DFT (r2SCAN) run on YMg8Zn4 in I4/mmm finished: CIELAB lightness = 90, a* = 0.00, b* value = 0.00, colour coordinate C* (CIELAB) = 0.00
DFT (r2SCAN) run on β-CeS₂ finished: ε2 at 0.5 eV excluding the intraband (Drude) term = 0.94, ε2 at 0.75 eV excluding the intraband (Drude) term = 0.87, ε2 at 1 eV excluding the intraband (Drude) term = 1.9, ε2 at 1.25 eV excluding the intraband (Drude) term = 0.59, ε2 at 1.5 eV excluding the intraband (Drude) term = 0.63, ε2 at 2 eV excluding the intraband (Drude) term = 0.97